Relaxed structures from a DFT study of these cases:
- tricarbonyl(trimethylenemethane)ruthenium adsorbed on a full inhibitor layer of (dimethylamino)dimethyl(3,3,3-trifluoropropyl)silane (bound by SiMe2(C2H4CF3)(NMe2) + H* → SiC5H10F3* + C2H7N; 2.1 per nm²) on amorphous SiO2 with 4.1 OH per nm²
- the reaction O-H* + Ru(tmm)(CO)3 → O-Ru(CO)3(tmm·H)* (Ru(tmm)(CO)3 = tricarbonyl(trimethylenemethane)ruthenium) at a full inhibitor layer of (dimethylamino)dimethyl(3,3,3-trifluoropropyl)silane (bound by SiMe2(C2H4CF3)(NMe2) + H* → SiC5H10F3* + C2H7N; 2.1 per nm²) on amorphous SiO2 with 4.1 OH per nm²
- tricarbonyl(trimethylenemethane)ruthenium adsorbed on a full inhibitor layer of (dimethylamino)dimethyl(3,3,3-trifluoropropyl)silane (bound by SiMe2(C2H4CF3)(NMe2) + H* → SiC5H10F3* + C2H7N; 2.1 per nm²), less one molecule per cell, on amorphous SiO2 with 4.1 OH per nm²
- the reaction O-H* + Ru(tmm)(CO)3 → O-Ru(CO)3(tmm·H)* (Ru(tmm)(CO)3 = tricarbonyl(trimethylenemethane)ruthenium) at a full inhibitor layer of (dimethylamino)dimethyl(3,3,3-trifluoropropyl)silane (bound by SiMe2(C2H4CF3)(NMe2) + H* → SiC5H10F3* + C2H7N; 2.1 per nm²), less one molecule per cell, on amorphous SiO2 with 4.1 OH per nm²
- the reaction Ru(tmm)(CO)3 → Ru(tmm)(CO)2* + CO (Ru(tmm)(CO)3 = tricarbonyl(trimethylenemethane)ruthenium) at a full inhibitor layer of (dimethylamino)dimethyl(3,3,3-trifluoropropyl)silane (bound by SiMe2(C2H4CF3)(NMe2) + H* → SiC5H10F3* + C2H7N; 2.1 per nm²), less one molecule per cell, on amorphous SiO2 with 4.1 OH per nm²

They can include metastable forms and reference structures, such as a clean host or a free molecule. Learned potentials proposed many of the starting structures, and made any amorphous part.

A slab (C22F9H45O63RuSi32), relaxed in r2SCAN+rVV10 with the first 34 atoms held:
172
Lattice="12.0481 0 0 -0.1842 12.0409 0 0 0 30" pbc="T T F"
H 6.495 8.504 6
H 1.397 2.37 6.221
H 5.891 4.253 6.189
H 11.44 11.547 6.236
O 0.269 11.591 6.618
O 0.771 2.226 6.933
O 8.161 3.645 7.092
H 10.633 4.226 7.212
Si 6.606 3.958 7.436
Si 6.571 8.685 7.449
Si 0.771 0.764 7.654
O 7.192 10.182 7.744
H 2.94 4.14 7.884
Si 9.444 3.98 8.027
O 5.941 2.668 8.148
O 7.549 7.546 8.092
O 5.076 8.57 8.086
O 2.237 0.405 8.21
O 6.488 5.182 8.481
O 9.145 0.083 8.704
O 11.695 0.874 8.784
O 9.067 5.368 8.81
O 3.884 10.753 8.875
O 9.703 2.679 8.951
Si 7.654 6.183 8.968
Si 7.948 10.878 9.001
Si 3.326 0.06 9.346
Si 10.2 1.178 9.301
Si 4.285 9.267 9.312
O 8.806 9.659 9.647
O 2.968 8.441 9.835
O 6.863 11.426 10.101
O 5.329 9.28 10.562
O 2.308 11.819 10.685
Si 3.016 4.301 9.334
O 3.013 5.896 9.469
O 4.477 1.163 9.663
Si 5.368 2.516 9.666
O 4.385 3.745 9.991
O 1.804 3.615 10.166
O 7.326 6.455 10.526
Si 2.853 7.025 10.583
O 6.565 2.645 10.775
O 10.344 1.072 10.902
Si 9.197 9.483 11.215
O 1.418 6.797 11.306
O 10.682 10.021 11.462
O 11.748 3.235 11.574
O 4.143 7.035 11.578
Si 1.316 3.313 11.685
O 9.02 7.973 11.741
Si 7.091 11.489 11.705
O 9.086 3.143 11.875
Si 4.977 8.401 11.921
O 7.962 0.859 12.014
Si 10.502 2.291 11.956
Si 7.607 2.424 11.999
Si 7.678 7.088 11.966
Si 2.013 0.294 12.137
O 8.16 10.354 12.105
O 1.997 1.929 12.21
O 0.314 11.848 12.333
O 6.417 7.968 12.514
O 1.681 4.581 12.666
O 5.843 11.355 12.72
Si 1.157 6.129 12.768
Si 11.438 10.609 12.763
O 4.003 9.237 12.893
O 7.975 5.969 13.072
O 2.749 11.582 13.232
O 0.312 9.377 13.259
O 10.792 1.763 13.444
O 11.687 6.165 13.353
O 7.069 2.78 13.482
H 9.341 3.869 13.611
H 5.121 5.705 13.588
O 1.923 7.176 13.769
O 10.359 11.196 13.838
Si 3.371 10.278 13.965
Si 1.139 8.504 14.345
H 7.927 10.305 14.319
H 4.889 4.181 14.445
Si 5.935 11.332 14.381
Si 10.274 0.644 14.5
O 9.335 4.239 14.504
C 4.807 5.265 14.536
Si 8.578 5.675 14.55
O 8.709 0.975 14.715
H 3.753 5.518 14.67
Si 7.369 1.886 14.842
F 3.652 2.123 14.752
O 6.192 0.792 14.942
Si 11.291 6.533 14.919
O 2.28 9.503 14.899
O 7.13 10.359 14.857
O 4.546 10.747 14.945
O 9.692 6.79 14.964
F 1.739 1.2 15.184
H 1.83 3.823 15.198
H 5.935 8.273 15.252
O 0.02 7.918 15.361
C 2.702 1.999 15.701
O 7.43 5.603 15.67
O 11.035 0.712 15.899
O 11.785 5.364 15.879
Si 5.807 5.921 15.953
C 2.153 3.331 16.119
H 7.596 3.706 16.094
C 5.601 7.746 16.147
O 7.311 2.786 16.169
H 4.551 8.008 16.311
H 10.042 9.736 16.29
H 2.992 3.902 16.522
H 0.942 11.198 16.589
F 3.259 1.317 16.725
H 0.243 2.545 16.726
H 8.66 10.714 16.796
H 6.177 8.153 16.981
C 1.005 3.224 17.121
C 9.671 10.405 17.072
H 5.33 3.939 17.327
H 2.192 6.333 17.322
Si 10.792 11.87 17.323
Si 0.193 4.881 17.399
H 5.655 0.695 17.506
C 5.402 5.011 17.537
H 3.788 10.924 17.552
C 0.519 11.309 17.593
H 4.412 5.339 17.875
H 0.138 9.186 17.897
H 9.993 4.07 17.981
H 9.591 9.825 17.994
H 1.29 0.062 18.065
H 1.363 2.806 18.067
C 1.422 6.11 18.067
C 6.246 0.122 18.208
H 9.434 1.499 18.256
H 0.945 7.052 18.341
H 1.787 9.679 18.273
C 0.741 9.989 18.331
C 4.406 10.409 18.277
H 7.248 0.488 18.399
C 10.705 4.765 18.435
H 7.42 4.917 18.356
C 5.788 10.771 18.378
H 10.224 5.744 18.513
H 4.129 9.387 18.508
C 10.329 0.987 18.623
C 6.418 5.238 18.653
H 11.066 1.75 18.881
H 6.485 6.292 18.936
H 1.919 5.724 18.961
H 10.911 4.418 19.45
C 6.499 10.134 19.443
H 10.068 0.459 19.541
F 6.034 3.14 19.675
H 6.25 9.112 19.703
H 7.515 10.447 19.656
O 2.963 1.716 19.793
C 0.403 10.049 19.793
C 3.769 0.912 19.924
C 6.076 4.471 19.902
F 11.131 10.285 20.002
Ru 4.943 11.623 20.076
F 4.869 4.819 20.396
F 0.692 8.89 20.415
F 1.071 11.026 20.435
F 6.979 4.678 20.877
C 6.234 0.557 21.299
C 4.057 10.534 21.379
O 6.936 1.127 21.997
O 3.536 9.843 22.126

A slab (C22F9H45O63RuSi32), relaxed in r2SCAN+rVV10 with the first 34 atoms held:
172
Lattice="12.0481 0 0 -0.1842 12.0409 0 0 0 30" pbc="T T F"
H 6.495 8.504 6
H 1.397 2.37 6.221
H 5.891 4.253 6.189
H 11.44 11.547 6.236
O 0.269 11.591 6.618
O 0.771 2.226 6.933
O 8.161 3.645 7.092
H 10.633 4.226 7.212
Si 6.606 3.958 7.436
Si 6.571 8.685 7.449
Si 0.771 0.764 7.654
O 7.192 10.182 7.744
H 2.94 4.14 7.884
Si 9.444 3.98 8.027
O 5.941 2.668 8.148
O 7.549 7.546 8.092
O 5.076 8.57 8.086
O 2.237 0.405 8.21
O 6.488 5.182 8.481
O 9.145 0.083 8.704
O 11.695 0.874 8.784
O 9.067 5.368 8.81
O 3.884 10.753 8.875
O 9.703 2.679 8.951
Si 7.654 6.183 8.968
Si 7.948 10.878 9.001
Si 3.326 0.06 9.346
Si 10.2 1.178 9.301
Si 4.285 9.267 9.312
O 8.806 9.659 9.647
O 2.968 8.441 9.835
O 6.863 11.426 10.101
O 5.329 9.28 10.562
O 2.308 11.819 10.685
Si 3.021 4.302 9.333
O 3.018 5.897 9.476
O 4.475 1.163 9.662
Si 5.37 2.513 9.667
O 4.389 3.745 9.991
O 1.807 3.613 10.159
O 7.322 6.457 10.525
Si 2.85 7.027 10.588
O 6.562 2.625 10.782
O 10.341 1.075 10.901
Si 9.194 9.478 11.215
O 1.409 6.802 11.302
O 11.74 3.248 11.549
O 10.671 10.036 11.459
O 4.133 7.038 11.593
Si 1.308 3.32 11.674
O 9.017 7.967 11.741
Si 7.091 11.482 11.709
Si 10.496 2.305 11.941
O 9.074 3.145 11.866
Si 4.97 8.407 11.921
O 7.971 0.846 12.028
Si 7.603 2.41 12.007
Si 7.666 7.091 11.966
Si 2.015 0.305 12.135
O 8.155 10.341 12.108
O 1.987 1.939 12.213
O 0.315 11.859 12.325
O 6.414 7.985 12.509
O 1.668 4.586 12.656
O 5.853 11.339 12.735
Si 1.144 6.134 12.763
Si 11.437 10.623 12.754
O 3.987 9.265 12.864
O 7.945 5.973 13.077
O 0.314 9.383 13.221
O 2.75 11.618 13.248
O 10.796 1.786 13.428
O 11.676 6.167 13.353
O 7.072 2.754 13.492
H 9.331 3.891 13.598
O 1.912 7.175 13.765
O 10.374 11.218 13.843
Si 3.372 10.295 13.956
Si 1.135 8.517 14.316
H 7.88 10.186 14.255
Si 5.95 11.296 14.397
Si 10.309 0.673 14.5
O 9.334 4.262 14.491
Si 8.568 5.689 14.546
F 3.852 2.535 14.68
O 8.755 1.006 14.785
Si 7.376 1.877 14.864
Si 11.268 6.573 14.906
O 9.669 6.829 14.936
O 2.272 9.515 14.866
O 7.133 10.292 14.855
O 6.238 0.746 14.967
H 4.526 6.448 15.005
H 5.497 7.93 14.95
O 4.549 10.726 14.95
H 1.698 3.833 15.07
O -0.001 7.96 15.33
F 2.264 1.316 15.529
C 5.047 7.19 15.616
O 7.433 5.601 15.682
C 3.052 2.395 15.76
O 11.16 0.761 15.857
O 11.741 5.432 15.915
C 2.241 3.638 15.997
H 7.397 3.773 16.009
H 2.959 4.452 16.132
O 7.287 2.821 16.157
H 4.31 7.718 16.227
H 10.381 9.849 16.47
H 1.475 11.151 16.55
Si 6.378 6.449 16.672
H 8.829 10.663 16.688
F 3.841 2.085 16.802
H 7.701 8.508 16.84
H 0.56 2.723 16.98
H 2.27 6.666 17.139
C 9.82 10.52 17.127
C 1.276 3.528 17.178
H 5.243 4.354 17.26
Si 10.872 0.105 17.368
Si 0.334 5.127 17.411
H 0.648 9.873 17.436
C 1.168 10.83 17.545
C 7.344 7.761 17.552
F 3.175 9.58 17.734
H 8.976 1.638 17.815
C 5.683 5.168 17.848
C 1.497 6.498 17.894
O 6.63 11.671 17.911
H 0.963 7.441 18.03
H 1.82 3.27 18.093
H 8.21 7.354 18.079
H 9.683 10.007 18.082
H 10.174 4.365 18.19
C 0.288 11.88 18.213
H 1.013 0.788 18.276
H 7.531 4.102 18.309
H 6.719 8.282 18.283
C 2.426 10.546 18.315
C 9.864 1.305 18.36
H 4.861 5.634 18.402
F 3.216 11.632 18.431
H 10.454 2.186 18.621
C 10.964 4.995 18.605
C 6.7 4.584 18.829
H 10.54 5.985 18.796
H 1.998 6.265 18.837
F 5.589 2.497 19.044
C 6.768 11.312 18.987
H 0.064 11.581 19.245
H 9.532 0.847 19.294
H 7.118 5.353 19.483
H 11.262 4.576 19.568
F 2.166 10.118 19.573
C 6.103 3.533 19.727
H 4.63 9.267 19.848
O 9.271 8.748 20.396
F 5.104 4.033 20.492
C 8.407 9.492 20.528
F 7.026 3.027 20.575
C 5.313 9.127 20.676
H 4.231 11.577 20.669
H 5.661 8.115 20.844
Ru 6.935 10.672 20.792
C 8.133 0.088 21.508
C 4.915 11.37 21.481
C 5.235 10.014 21.796
O 8.737 0.934 21.985
H 5.155 0.072 22.267
C 6.275 9.846 22.765
H 6.641 8.848 22.968
H 6.346 10.554 23.581

A slab (C22F9H45O63RuSi32), relaxed in r2SCAN+rVV10 with the first 34 atoms held:
172
Lattice="12.0481 0 0 -0.1842 12.0409 0 0 0 30" pbc="T T F"
H 6.495 8.504 6
H 1.397 2.37 6.221
H 5.891 4.253 6.189
H 11.44 11.547 6.236
O 0.269 11.591 6.618
O 0.771 2.226 6.933
O 8.161 3.645 7.092
H 10.633 4.226 7.212
Si 6.606 3.958 7.436
Si 6.571 8.685 7.449
Si 0.771 0.764 7.654
O 7.192 10.182 7.744
H 2.94 4.14 7.884
Si 9.444 3.98 8.027
O 5.941 2.668 8.148
O 7.549 7.546 8.092
O 5.076 8.57 8.086
O 2.237 0.405 8.21
O 6.488 5.182 8.481
O 9.145 0.083 8.704
O 11.695 0.874 8.784
O 9.067 5.368 8.81
O 3.884 10.753 8.875
O 9.703 2.679 8.951
Si 7.654 6.183 8.968
Si 7.948 10.878 9.001
Si 3.326 0.06 9.346
Si 10.2 1.178 9.301
Si 4.285 9.267 9.312
O 8.806 9.659 9.647
O 2.968 8.441 9.835
O 6.863 11.426 10.101
O 5.329 9.28 10.562
O 2.308 11.819 10.685
Si 3.02 4.3 9.334
O 3.013 5.895 9.478
O 4.475 1.163 9.662
Si 5.37 2.513 9.667
O 4.389 3.745 9.991
O 1.808 3.609 10.161
O 7.319 6.462 10.521
Si 2.849 7.027 10.588
O 6.564 2.628 10.779
O 10.341 1.071 10.902
Si 9.194 9.481 11.216
O 1.409 6.804 11.304
O 10.668 10.041 11.466
O 11.744 3.238 11.558
O 4.133 7.037 11.593
Si 1.313 3.316 11.678
O 9.017 7.971 11.74
Si 7.087 11.484 11.708
Si 10.497 2.297 11.946
O 9.078 3.141 11.867
Si 4.97 8.406 11.921
O 7.966 0.848 12.029
Si 7.604 2.412 12.005
Si 7.667 7.092 11.962
Si 2.016 0.303 12.136
O 8.153 10.344 12.109
O 1.996 1.938 12.218
O 0.313 11.863 12.326
O 6.414 7.981 12.511
O 1.671 4.587 12.656
O 5.846 11.338 12.727
Si 1.144 6.133 12.764
Si 11.436 10.628 12.76
O 3.985 9.261 12.867
O 7.958 5.964 13.059
O 0.317 9.388 13.225
O 2.744 11.611 13.252
O 10.791 1.779 13.436
O 11.676 6.162 13.355
O 7.073 2.765 13.488
H 9.336 3.875 13.589
O 1.909 7.175 13.768
O 10.378 11.219 13.855
Si 3.369 10.289 13.96
H 7.864 10.185 14.215
Si 1.132 8.516 14.32
Si 5.945 11.302 14.39
Si 10.295 0.672 14.511
O 9.347 4.253 14.479
Si 8.572 5.673 14.529
F 4.033 2.736 14.686
O 8.739 1.003 14.779
O 7.141 10.31 14.841
O 6.221 0.757 14.95
Si 7.366 1.884 14.86
Si 11.267 6.566 14.908
O 9.666 6.814 14.938
H 5.444 7.921 14.927
O 2.27 9.511 14.876
O 4.551 10.723 14.948
H 4.478 6.441 15.045
H 1.832 3.938 15.063
O -0.008 7.957 15.328
F 2.497 1.434 15.504
O 7.414 5.578 15.641
C 5.026 7.19 15.623
C 3.23 2.545 15.756
O 11.121 0.764 15.885
O 11.748 5.429 15.919
C 2.363 3.749 15.998
H 7.372 3.776 16.008
O 7.287 2.821 16.157
H 3.045 4.589 16.161
H 4.318 7.726 16.262
H 10.449 9.805 16.482
Si 6.4 6.469 16.636
H 7.809 8.468 16.622
H 1.511 11.355 16.566
H 8.87 10.573 16.666
F 4.023 2.26 16.803
H 0.7 2.751 16.934
H 2.225 6.773 17.132
C 9.856 10.461 17.124
C 1.381 3.58 17.156
Si 10.836 0.079 17.385
H 5.363 4.366 17.36
Si 0.372 5.135 17.405
C 7.433 7.8 17.399
H 0.794 9.988 17.415
C 1.227 10.983 17.551
F 3.348 9.939 17.717
O 6.485 11.588 17.743
H 8.879 1.543 17.82
C 5.771 5.233 17.891
C 1.472 6.555 17.895
H 8.292 7.4 17.944
H 1.918 3.327 18.077
H 0.893 7.467 18.053
H 6.846 8.409 18.089
H 9.712 9.95 18.081
H 10.269 4.237 18.179
C 0.256 11.935 18.242
H 0.905 0.88 18.349
H 7.729 4.373 18.335
C 2.502 10.795 18.327
C 9.743 1.195 18.392
H 4.944 5.687 18.448
F 3.169 11.952 18.499
C 11.02 4.905 18.605
H 10.29 2.071 18.749
H 10.537 5.863 18.819
H 2.001 6.337 18.827
C 6.431 11.125 18.786
C 6.858 4.773 18.862
F 6.081 2.547 19.148
H 9.366 0.662 19.27
H 0.047 11.582 19.258
H 7.205 5.596 19.491
H 11.348 4.484 19.558
F 2.27 10.29 19.564
C 6.408 3.683 19.794
O 4.493 8.032 19.892
C 5.167 8.929 20.123
F 5.332 4.036 20.527
O 8.939 8.814 20.53
C 7.949 9.394 20.519
Ru 6.323 10.39 20.556
H 4.9 0.693 20.706
F 7.389 3.366 20.672
H 7.315 1.034 21.082
C 4.778 11.834 21.304
H 3.838 11.361 21.558
C 7.326 0.119 21.657
C 5.905 11.647 22.162
H 8.052 11.949 22.206
C 5.996 10.355 22.772
H 5.083 9.855 23.07
H 6.881 10.111 23.345

A slab (C15F9H39O60Si32), relaxed in r2SCAN+rVV10 with the first 34 atoms held:
155
Lattice="12.0481 0 0 -0.1842 12.0409 0 0 0 27.5" pbc="T T F"
H 6.495 8.504 6
H 1.397 2.37 6.221
H 5.891 4.253 6.189
H 11.44 11.547 6.235
O 0.269 11.591 6.618
O 0.771 2.226 6.933
O 8.161 3.645 7.092
H 10.633 4.226 7.212
Si 6.606 3.958 7.436
Si 6.571 8.685 7.449
Si 0.771 0.764 7.654
O 7.192 10.182 7.743
H 2.94 4.14 7.884
Si 9.444 3.98 8.027
O 5.941 2.668 8.148
O 7.549 7.546 8.092
O 5.076 8.57 8.086
O 2.237 0.405 8.21
O 6.488 5.182 8.481
O 9.145 0.083 8.704
O 11.695 0.874 8.784
O 9.067 5.368 8.81
O 3.884 10.753 8.875
O 9.703 2.679 8.951
Si 7.654 6.183 8.968
Si 7.948 10.878 9
Si 3.326 0.06 9.347
Si 10.2 1.178 9.301
Si 4.285 9.267 9.312
O 8.806 9.659 9.647
O 2.968 8.441 9.835
O 6.863 11.426 10.101
O 5.329 9.28 10.562
O 2.308 11.819 10.685
Si 3.021 4.301 9.334
O 3.017 5.895 9.476
O 4.476 1.162 9.662
Si 5.37 2.512 9.667
O 4.389 3.743 9.992
O 1.807 3.611 10.158
O 7.322 6.457 10.525
Si 2.85 7.027 10.587
O 6.564 2.624 10.78
O 10.344 1.076 10.902
Si 9.194 9.478 11.215
O 1.408 6.803 11.3
O 10.669 10.038 11.461
O 11.741 3.246 11.555
O 4.133 7.037 11.593
Si 1.31 3.318 11.674
O 9.018 7.967 11.74
Si 7.092 11.482 11.708
Si 10.498 2.301 11.947
O 9.076 3.142 11.874
Si 4.969 8.405 11.92
O 7.977 0.845 12.023
Si 7.605 2.406 12.006
Si 7.667 7.091 11.965
Si 2.016 0.304 12.135
O 8.152 10.339 12.109
O 1.989 1.938 12.213
O 0.316 11.858 12.327
O 6.414 7.984 12.508
O 1.672 4.587 12.653
O 5.854 11.35 12.736
Si 1.145 6.133 12.761
Si 11.437 10.622 12.757
O 3.989 9.265 12.864
O 7.944 5.973 13.077
O 0.313 9.38 13.221
O 2.751 11.615 13.247
O 11.676 6.164 13.35
O 10.801 1.781 13.434
O 7.064 2.743 13.489
H 9.325 3.893 13.596
O 1.912 7.174 13.763
O 10.377 11.215 13.85
Si 3.37 10.292 13.956
Si 1.135 8.514 14.316
H 7.884 10.188 14.26
Si 5.949 11.295 14.396
Si 10.31 0.67 14.508
O 9.326 4.26 14.491
Si 8.566 5.69 14.547
F 3.908 2.6 14.661
O 8.754 1.003 14.779
Si 7.376 1.876 14.864
Si 11.268 6.568 14.903
O 9.67 6.827 14.934
H 5.472 7.897 14.92
O 2.271 9.513 14.867
O 7.131 10.288 14.854
O 4.549 10.725 14.948
O 6.244 0.737 14.989
H 4.508 6.414 15
H 1.749 3.885 15.059
O -0.001 7.954 15.33
F 2.315 1.362 15.472
C 5.027 7.166 15.599
C 3.1 2.437 15.732
O 7.432 5.607 15.683
O 11.146 0.754 15.874
O 11.739 5.425 15.909
C 2.283 3.673 15.987
H 7.402 3.774 16.009
H 2.996 4.487 16.147
O 7.292 2.822 16.154
H 4.29 7.701 16.205
H 10.379 9.812 16.518
H 1.532 11.225 16.579
Si 6.362 6.448 16.665
H 8.833 10.643 16.708
F 3.88 2.108 16.773
H 7.663 8.521 16.823
H 0.607 2.721 16.942
H 2.246 6.697 17.143
C 1.309 3.534 17.156
C 9.821 10.502 17.157
H 5.268 4.335 17.263
Si 10.868 0.093 17.386
Si 0.342 5.115 17.401
H 0.688 9.91 17.389
C 7.307 7.779 17.541
C 1.196 10.865 17.551
F 3.211 9.634 17.746
H 8.958 1.61 17.816
C 5.689 5.162 17.845
C 1.478 6.504 17.897
H 0.927 7.436 18.046
H 1.847 3.272 18.073
H 8.173 7.386 18.078
H 9.666 10.013 18.123
H 10.213 4.273 18.18
C 0.287 11.885 18.228
H 0.991 0.803 18.313
H 7.575 4.165 18.301
H 6.669 8.302 18.26
C 9.825 1.261 18.382
H 4.858 5.611 18.401
C 2.432 10.559 18.354
C 10.975 4.94 18.591
F 3.195 11.646 18.555
H 10.397 2.136 18.697
C 6.726 4.61 18.824
H 10.509 5.912 18.769
H 1.985 6.269 18.836
F 5.702 2.48 19.02
H 9.455 0.771 19.286
H 0.067 11.566 19.254
H 7.112 5.39 19.484
H 11.287 4.543 19.56
F 2.129 10.058 19.574
C 6.17 3.529 19.713
F 5.15 3.982 20.478
F 7.113 3.059 20.559

A slab (C22F9H45O63RuSi32), relaxed in r2SCAN+rVV10 with the first 34 atoms held:
172
Lattice="12.0481 0 0 -0.1842 12.0409 0 0 0 30" pbc="T T F"
H 6.495 8.504 6
H 1.397 2.37 6.221
H 5.891 4.253 6.189
H 11.44 11.547 6.235
O 0.269 11.591 6.618
O 0.771 2.226 6.933
O 8.161 3.645 7.092
H 10.633 4.226 7.212
Si 6.606 3.958 7.436
Si 6.571 8.685 7.449
Si 0.771 0.764 7.654
O 7.192 10.182 7.744
H 2.94 4.14 7.884
Si 9.444 3.98 8.027
O 5.941 2.668 8.148
O 7.549 7.546 8.092
O 5.076 8.57 8.086
O 2.237 0.405 8.21
O 6.488 5.182 8.481
O 9.145 0.083 8.704
O 11.695 0.874 8.784
O 9.067 5.368 8.81
O 3.884 10.753 8.875
O 9.703 2.679 8.951
Si 7.654 6.183 8.968
Si 7.948 10.878 9.001
Si 3.326 0.06 9.346
Si 10.2 1.178 9.301
Si 4.285 9.267 9.312
O 8.806 9.659 9.647
O 2.968 8.441 9.835
O 6.863 11.426 10.101
O 5.329 9.28 10.562
O 2.308 11.819 10.685
Si 3.003 4.304 9.339
O 2.971 5.897 9.511
O 4.472 1.166 9.664
Si 5.369 2.518 9.674
O 4.378 3.748 9.988
O 1.786 3.611 10.16
O 7.323 6.428 10.542
Si 2.82 7.038 10.615
O 6.539 2.628 10.818
O 10.348 1.08 10.901
Si 9.222 9.46 11.199
O 1.397 6.82 11.377
O 10.726 9.97 11.402
O 11.737 3.256 11.606
O 4.119 7.049 11.607
Si 1.302 3.338 11.685
O 9.014 7.951 11.719
Si 7.135 11.464 11.702
O 9.074 3.145 11.809
Si 4.96 8.42 11.912
Si 10.476 2.311 11.957
Si 7.626 2.425 12.018
Si 7.658 7.094 11.976
Si 2.003 0.332 12.115
O 7.946 0.847 12.068
O 8.225 10.358 12.083
O 1.998 1.957 12.208
O 0.314 11.861 12.299
O 6.404 8.014 12.5
O 1.703 4.594 12.664
Si 11.467 10.589 12.693
O 5.891 11.232 12.709
Si 1.18 6.131 12.849
O 3.96 9.283 12.847
O 0.403 9.383 13.148
O 7.913 6.068 13.194
O 2.753 11.69 13.251
O 10.767 1.72 13.423
O 7.173 2.768 13.537
O 11.759 6.114 13.562
O 1.973 7.207 13.802
O 10.385 11.14 13.776
Si 3.373 10.35 13.913
Si 1.196 8.564 14.294
H 4.428 6.821 14.431
Si 6.012 11.219 14.354
Si 10.334 0.57 14.475
H 4.208 1.886 14.745
H 5.3 5.333 14.759
Si 8.265 6.4 14.761
O 9.695 7.168 14.79
O 6.333 0.67 14.896
O 8.829 0.987 14.888
Si 7.443 1.844 14.88
H 7.213 9.338 14.871
O 2.297 9.589 14.87
O 7.199 10.308 14.928
O 4.56 10.77 14.897
H 5.262 3.293 15.004
Si 11.228 6.747 14.995
H 3.532 3.478 15.098
C 4.762 6.156 15.232
F 1.477 2.14 15.301
C 4.35 2.796 15.32
O 0.072 8.085 15.344
O 7.197 7.482 15.378
F 11.677 3.255 15.47
F 1.525 4.295 15.541
O 8.395 5.09 15.659
H 3.859 5.761 15.696
O 11.222 0.522 15.821
H 7.841 4.28 15.784
C 0.872 3.162 15.942
O 7.213 2.782 16.146
O 11.403 5.813 16.276
Si 5.865 7.157 16.34
H 10.446 9.407 16.303
H 4.099 8.917 16.382
H 8.975 10.355 16.488
H 4.213 0.405 16.557
C 4.35 2.531 16.79
H 1.156 10.624 16.848
C 9.939 10.124 16.947
C 4.994 8.678 16.95
H 5.617 9.571 16.975
Si 10.968 11.646 17.199
C 4.248 1.221 17.269
H 4.873 4.552 17.278
H 2.464 5.889 17.276
C 0.941 3.001 17.436
H 1.758 7.498 17.412
H 0.709 1.957 17.64
H 1.443 0.082 17.734
H 1.985 3.159 17.71
C 4.647 3.586 17.706
C 0.683 11.196 17.651
H 7.002 5.449 17.817
Si 0.026 5.751 17.781
C 1.741 6.488 17.83
C 6.501 6.408 17.94
H 9.737 9.648 17.911
C 7.112 0.364 17.985
Ru 6.304 2.116 17.962
H 4.679 8.472 17.977
H 9.667 1.318 18.126
H 11.024 3.61 18.066
O 7.245 11.317 18.11
H 3.83 1.008 18.246
C 0.013 3.931 18.209
H 8.463 7.31 18.175
H 7.156 8.458 18.392
C 10.426 0.663 18.56
H 5.638 6.253 18.596
C 7.457 7.423 18.579
C 7.746 3.113 18.721
H 4.148 3.627 18.669
H 10.746 7.648 18.659
H 0.581 9.355 18.814
F 3.122 10.216 18.802
H 2.084 6.557 18.867
C 10.987 6.637 18.997
C 0.765 10.421 18.968
H 11.16 1.303 19.053
H 10.053 6.094 19.145
O 8.64 3.658 19.171
H 9.943 0.057 19.329
H 0.217 3.816 19.279
C 2.109 10.551 19.626
C 5.608 1.786 19.657
H 0.038 10.769 19.708
H 11.473 6.722 19.972
F 2.35 11.827 20.024
C 7.538 7.301 20.074
F 7.887 6.064 20.484
F 8.444 8.159 20.593
O 5.194 1.613 20.708
F 6.355 7.581 20.663
F 2.217 9.777 20.721
